SevenNet-l3i5 (machine-learned potential) gives V4GaPb (P4/mmm, no. 123) an elastic stiffness coefficient c44 of 53.22 GPa, a Voigt-Reuss-Hill Poisson ratio ν_VRH of 0.367, a longitudinal wave velocity of the polycrystalline aggregate of 5.113 km/s, an aggregate shear-wave velocity V_S of 2.345 km/s and a Debye temperature from elastic constants of 315.6 K.